Computed values

At the HSEsol level, Cd3 S5 Zn2 (010) in Cm (6.0 Å thick layer) shows a calculated smallest direct gap of 2.881 eV.
At the optB88-vdW level, N2 Ta1 W1 (100) in Imm2 (8.7 Å thick layer) (remark: doubtful: it includes the strain energy of another functional's geometry) shows a surface energy of 2.56 J/m2.
At the r2SCAN level, S1 Se1 Te4 Y4 (100) in Imm2 (4.4 Å thick layer) shows an electron affinity of 4.98 eV.
At the PBE level, As1 B2 Sb1 in P-4m2 shows a highest zone-centre vibration of the computed cell of 686.1 cm⁻¹ and an energy of mixing from BAs and BSb in the F-43m structure of 62.24 meV/atom.
According to HSEsol, a neutral vacancy on the Sn sublattice (site 2 of 3) in Ge8 Si5 Sn3 in P1 (32-atom simulation cell) has a net spin moment of the cell of 0.047 μB and a largest spin moment on one atom of 0.008 μB.
According to PBE0@PBE, S2 Se1 Zn3 (100) in Imm2 (5.8 Å thick layer) has an ionization energy of 7.04 eV.
According to PBE, half-Heusler TaCoSb has a volume of 17.7 Å³/atom.
According to PBE+D3(BJ), C1 Ca1 F1 K1 O3 (11-20) in P-6m2 (12.7 Å thick layer) has an ionization energy of 5.58 eV.